Simulation summary

DFT-r2SCAN predicts that Y2MnS4 (Fd-3m) has a gravimetric heat capacity at constant volume (298 K) of 0.445 kJ/(kg K).
DFT-r2SCAN gives germanium oxide (Ama2, orthorhombic) (remark: signs depend on the cell's orientation) a piezo coefficient d15 of -7.7 pC/N, a piezo coefficient d24 of 12.6 pC/N, a piezo coefficient d31 of -1.2 pC/N, a piezo coefficient d32 of 2.8 pC/N and a piezo coefficient d33 of -1.2 pC/N.
r2SCAN + spin-orbit coupling gives CuTaO3 (C2/m, monoclinic) (remark: The undoped crystal's own electrons and holes change the coefficient by 10 μV/K or more up to 10¹⁸ per cm³ at 900 K, and the second set's often at heavier doping and lower temperature too. Those values hang on the gap, and on giving electrons and holes the same relaxation time. r2SCAN usually makes a gap too narrow. HSE06 gives these bands a gap of 2.84 eV; The holes are so heavy that they may hop rather than move in bands, which the calculation assumes) a σ/τ (undoped, 900 K) of 0.00019 ×10¹⁸ per Ω m s.
DFT-r2SCAN gives chalcopyrite GaAlP2 a n (E ⊥ c) of 2.879 and a refractive index for light polarized along the c axis of 2.879.
PBEsol on HSE06 bands predicts that electrons in sphalerite-type cadmium(II) selenide has a drift mobility μ_d at T = 300 K of 1000 cm2/V·s, a μ_w (300 K) of 38 cm2/V·s, a diffusivity at 300 K of 26 cm²/s, a transport relaxation time τ at 300 K of 69 fs, an acoustic-mode share of the electrical resistance to the nearest 5 per cent of 0.00 and a conductivity effective mass m*_c at T = 300 K of 0.12 mₑ.
r2SCAN + spin-orbit coupling predicts that electrons in ScNbCo2Bi2 (Pmn2_1, orthorhombic) (remark: The undoped crystal's own electrons and holes change the coefficient by 10 μV/K or more up to 10¹⁸ per cm³ at 600 K and up to 10¹⁹ at 900 K, and the second set's often at heavier doping and lower temperature too. Those values hang on the gap, and on giving electrons and holes the same relaxation time. HSE06 gives these bands a gap of 1.01 eV) has a thermoelectric power (TEP) at 900 K with doping of 1e+18 per cubic centimetre of -159 uV/K, a thermoelectric power (TEP) at 900 K with doping of 1e+19 per cubic centimetre of -507 uV/K, a thermoelectric power (TEP) at 900 K with doping of 1e+20 per cubic centimetre of -392 uV/K and a thermoelectric power (TEP) at 900 K with doping of 1e+21 per cubic centimetre of -199 uV/K.
r2SCAN+rVV10 gives AsTe (P-1, triclinic) (300 K) a κ-weighted median phonon group velocity for transport along the most conductive direction of 1.2 km s⁻¹ and a median phonon lifetime (heat-carrying modes, κ_max direction) of 7.1 ps.
DFT-r2SCAN gives PrB2O4Cl (P-1, triclinic) (remark: 4f levels left out) an energy above the hull (EAH) of 0.0 meV per atom and a mass per unit volume of 4.10 g/cm3.
HSE06 + spin-orbit coupling gives electrons in BaInAlF6 (P3m1, trigonal) a thermoelectric power (TEP) at 300 K with doping of 1e+18 per cubic centimetre of -583 uV/K, a thermoelectric power (TEP) at 300 K with doping of 1e+19 per cubic centimetre of -388 uV/K, a thermoelectric power (TEP) at 300 K with doping of 1e+20 per cubic centimetre of -212 uV/K and a thermoelectric power (TEP) at 300 K with doping of 1e+21 per cubic centimetre of -77 uV/K.
DFT-r2SCAN predicts that CrBe2 (P63/mmc) (at 300 K) has a 3rd-order/2nd-order force ratio in percent for thermal displacements with classical statistics of 11, a percent 4-phonon contribution to τ⁻¹ of heat-carrying phonons of 2 and a coherence contribution to lattice thermal conductivity in percent of 0.00.
r2SCAN+rVV10 predicts that Ga2TeS2 (Cc, monoclinic) (600 K) has a 3rd-order/2nd-order force ratio in percent for thermal displacements with classical statistics of 25, a percent 4-phonon contribution to τ⁻¹ of heat-carrying phonons of 25 and a coherence contribution to lattice thermal conductivity in percent of 7.
r2SCAN + spin-orbit coupling gives holes in sodium hexachlororhodate (P-31c, trigonal) (remark: The holes are so heavy that they may hop rather than move in bands, which the calculation assumes) a thermoelectric power (TEP) at 300 K with doping of 1e+18 per cubic centimetre of 774 uV/K, a thermoelectric power (TEP) at 300 K with doping of 1e+19 per cubic centimetre of 576 uV/K, a thermoelectric power (TEP) at 300 K with doping of 1e+20 per cubic centimetre of 377 uV/K and a thermoelectric power (TEP) at 300 K with doping of 1e+21 per cubic centimetre of 173 uV/K.